Computed values

We ran SCAN+rVV10 on IrMgZn in I4mm and found that its DOS near E_F (about ±0.2 eV) is 0.237 states/eV per atom and its mean Fermi velocity ⟨v_F⟩ is 7.839 10⁵ m/s.
We ran WC on Ca2GeAl in Cmcm and found that its DOS near E_F (about ±0.2 eV) is 0.519 states/eV per atom.